Simulation summary

a hexagonal molybdenum disulfide (0001)/tetragonal germanium dioxide (110) stack was studied in r2SCAN+rVV10, where its work per unit area to separate the interface into two free surfaces equals 0.355 J/m2, its minimum distance across the interface d_min equals 3.03 angstrom and its interface dipole Δ equals -0.0838 eV.